Q: What does GGA-PBE give for RhAl3 (space group Pm-3m, no. 221)?
A: The formation enthalpy is -0.49 eV/atom.

Q: What does SevenNet-l3i5 (machine-learned potential) give for Mo7CrN8 (space group P3m1, no. 156)?
A: The formation enthalpy is -0.43 eV/atom.

Q: What does LDA give for CoZn4O5 (space group P3m1, no. 156) (remark: doubtful: it includes the strain energy of another functional's geometry)?
A: The formation enthalpy is -1.47 eV/atom.

Task: estimate the PET-OMat-S (machine-learned potential) result for SnGe3Si2N8 (space group Imm2, no. 44).
Answer: formation enthalpy -0.27 eV/atom

Task: estimate the GGA-PBE result for DySmFe17 (space group R3m, no. 160).
Answer: formation enthalpy 0.01 eV/atom

Q: What does PET-OMAD-S (machine-learned potential) give for IrAl3 (space group Pmm2)?
A: The formation enthalpy is -0.45 eV/atom.

Q: What does GGA-PBE give for Pd4B3 (space group C2/c) (remark: doubtful: it includes the strain energy of another functional's geometry)?
A: The formation enthalpy is -0.01 eV/atom.

Task: estimate the MACE-MPA-0+D3(BJ) (machine-learned potential) result for Hf2TiSiO8 (space group I-4m2, no. 119).
Answer: formation enthalpy -3.41 eV/atom

Task: estimate the r²SCAN result for Pt3Ni5Si8 (space group Cm, no. 8) (remark: doubtful: it includes the strain energy of another functional's geometry).
Answer: formation enthalpy -0.55 eV/atom

Q: What does PBE+D3(BJ) give for Al3B3N4P2 (space group P3m1, no. 156) (remark: doubtful)?
A: The formation enthalpy is -0.13 eV/atom.

Q: What does rev-vdW-DF2 give for CdZnSe2 (space group R3m, no. 160)?
A: The formation enthalpy is -0.61 eV/atom.

Q: What does GGA-PBEsol give for Sc6FeTe2 (space group P-62m, no. 189)?
A: The formation enthalpy is -0.67 eV/atom.

Task: estimate the r²SCAN result for CsTlTiF6 (space group P3m1, no. 156) (remark: doubtful: it includes the strain energy of another functional's geometry).
Answer: formation enthalpy -3.25 eV/atom

Task: estimate the GGA-PBE result for Lu2GaAlO6 (space group Cm, no. 8).
Answer: formation enthalpy -2.81 eV/atom

Task: estimate the LDA result for As2S2Te (space group I41md, no. 109) (remark: doubtful: it includes the strain energy of another functional's geometry).
Answer: formation enthalpy 0.01 eV/atom

Task: estimate the GGA-PBEsol result for AgGaTe2 (space group I4/mcm, no. 140).
Answer: formation enthalpy 0.02 eV/atom
Experimentally, AgGaTe2 (I-42d) has a formation enthalpy of -119.6 kJ/mol (298 K, EMF).